Computed values

Formula & Symmetry & Functional & ħω_p [eV] & √⟨v_F²⟩ [×10⁵ m/s] & λ × ρ_0 [×10⁻¹⁶ Ω m²] & Minimum plasma frequency [eV] & ħω_p (max) [eV] & Resistivity–mean free path product along the best axis [×10⁻¹⁶ Ω m²] \\
\hline
Sr2Pd6BiSb & C2/m & DFT (r2SCAN) & 3.50 & 5.29 & 22.1 & 3.14 & 3.68 & 19.5 \\
ZrPt3 & P63/mmc & DFT (r2SCAN) & 2.10 & 3.83 & 52.5 & 2.04 & 2.21 & 38.4 \\